the aqueous cleavage of the Si-Ge bond of SiF3-Ge(GeH3)3 (a cluster model of SiGe) by HF, 3 further explicit waters, etchant at 1 mol/L, associative path / LC-ωPBE-D3(BJ)/SMD//B3LYP-D4 (remark: this method missed its lab check) / ΔGRC relative to isolated reactants (T = 25 °C) 33.6 kJ mol⁻¹ / ΔG(INT1, adduct) at 25 °C relative to separated reactants 9.7 kJ mol⁻¹ / ΔG(isolated reactants → transition state 2) for cleavage of the Si–Ge bond at 25 °C 96.7 kJ mol⁻¹ / ΔG(separated reactants → Int2) at 25 °C, with the bond cleaved and a new substituent on the central atom 94.1 kJ mol⁻¹ / Gibbs free energy change from the separate reactants to transition state 3 (forming the Si–O bond and transferring H) at 25 °C 86.2 kJ mol⁻¹ / Gibbs free energy of the product complex relative to the separated reactants at 25 °C -62.0 kJ mol⁻¹
polar orthorhombic hafnia (Pca21, orthorhombic), Ti–O defect pair (Ti_Hf–O_i), charge -1, spin 1/2, about C1 symmetry, nucleus: Hf with 8 O at 2.08 to 2.46 Å, 2.09 Å from the atom with the most spin / HSE (remark: this charge is never the stable one; the electron may be partly the host's own; the isotropic part lacks core polarization) / ¹⁷⁷Hf HFC principal value Aii (lowest in magnitude) -22.3 MHz / hafnium-177 hyperfine interaction tensor eigenvalue with the middle absolute value -24.4 MHz / principal component of A(¹⁷⁷Hf) with the largest absolute value -25.2 MHz